Computed values

Within r2SCAN meta-GGA, H on O's site in a stack of amorphous Al2O3 between Ru(0001) electrodes (8.1 Å from the electrode's outer plane at interface 1, in the amorphous Al2O3, at a site bonded to 3 Al, 10.5×10¹³ per cm²) (remark: one site in one model; includes another atom's leaving its site; includes a wider rearrangement of the stack; not checked against measurements) is found to have a formation energy at the electrode's Fermi level (against H2 molecules and O2 molecules) of 2.41 eV.
Within HSE06 hybrid DFT, Ti on Hf's site in a stack of amorphous HfO2 between TiN(001) electrodes (8.7 Å from the electrode's outer plane at interface 2, in the amorphous HfO2, at a site bonded to 6 O, 8.6×10¹³ per cm²) (remark: one site in one model; a hybrid's energy for a metal is a doubtful reference; not checked against measurements) is found to have a formation energy at the electrode's Fermi level (against hcp Ti and hcp Hf) of 0.52 eV.
Ge occupying one Hf site in a monoclinic HfO2(010) stack with Mo(110) top and bottom electrodes and extra O at an areal density of 5.6 nm⁻² (interface 1, 2.8 Å from the electrode's outermost plane, site with 7 O neighbours, 9.4×10¹³ per cm²) was studied in r2SCAN meta-GGA (remark: one site in one model; includes another atom's leaving its site; not checked against measurements), where its formation energy at the electrode's Fermi level (against Ge and hcp Hf) equals 5.85 eV.
Nb on Hf's site in a stack of amorphous HfO2 and amorphous SiO2 between TiN(001) electrodes with 1.7 more O per nm² (2.6 Å from the electrode's outer plane at interface 1 (with the amorphous HfO2), at a site bonded to 1 N + 6 O, 8.6×10¹³ per cm²) was studied in HSE06 hybrid DFT (remark: one site in one model; a hybrid's energy for a metal is a doubtful reference; not checked against measurements), where its formation energy at the electrode's Fermi level (against bcc Nb and hcp Hf) equals 2.78 eV.
Al-for-Ta substitution in the TiN(001)/a-Ta2O5/TiN(001) stack (excess O: 5.2 nm⁻²) (within the amorphous Ta2O5 layer, d = 10.0 Å from the electrode's outermost plane, interface 1, 7 O neighbours, 8.6×10¹³ cm^-2) was studied in HSE06 hybrid DFT (remark: one site in one model; includes a wider rearrangement of the stack; a lone defect's would differ; a hybrid's energy for a metal is a doubtful reference; not checked against measurements), where its formation energy at the electrode's Fermi level (against fcc Al and bcc Ta) equals 1.47 eV.
Within LAK, Ti on Hf's site in a stack of amorphous HfO2 between Ru(0001) electrodes (mixed O/Ru site (5 O, 3 Ru), 2.8 Å from the electrode's outermost plane at interface 1, 10.5×10¹³ cm⁻²) (remark: one site in one model; includes a wider rearrangement of the stack; far spins add noise; not checked against measurements) is found to have a formation energy at the electrode's Fermi level (against hcp Ti and hcp Hf) of 0.82 eV.